{"compound": "YZrIr", "space_group": "Pnma", "system": "193Ir Mössbauer spectrum", "method": "r2SCAN", "quadrupole splitting (QS) at the Ir site [mm/s]": 4.25, "Ir-site Vzz [×10²¹ V/m²]": 26.7, "EFG asymmetry (Ir)": 0.45}
{"compound": "AlAu6MgBa2", "space_group": "R-3m", "system": "197Au Mössbauer spectrum", "method": "r2SCAN", "quadrupole splitting (QS) at the Au site [mm/s]": -2.07, "Au-site Vzz [×10²¹ V/m²]": -18.7, "EFG asymmetry (Au)": 0.49}
{"compound": "IrCr5", "space_group": "Cmmm", "system": "193Ir Mössbauer spectrum", "method": "r2SCAN", "quadrupole splitting (QS) at the Ir site [mm/s]": 1.62, "Ir-site Vzz [×10²¹ V/m²]": 10.4, "EFG asymmetry (Ir)": 0.30}
{"compound": "pyrochlore Ir2Gd2O7", "system": "193Ir Mössbauer spectrum", "method": "r2SCAN", "quadrupole splitting (QS) at the Ir site [mm/s]": -1.72, "Ir-site Vzz [×10²¹ V/m²]": -11.2, "EFG asymmetry (Ir)": 0.00}